Calculated properties

- aqueous-phase [Ni(C6H5O2)(H2O)4]+, octahedral, triplet, ligand bound by 1 phenolic O and 1 phenolic OH, protonated at coordinated phenolic O; ligand, in any protonation state: catecholate: ωB97M-V/SMD//B3LYP-D4 with no outer waters Wiberg bond order from Ni to the ligand's phenolic O 0.24, Wiberg bond order from Ni to the ligand's phenolic OH 0.14, lowest Wiberg bond order from Ni to water 0.15, highest Wiberg bond order from Ni to water 0.16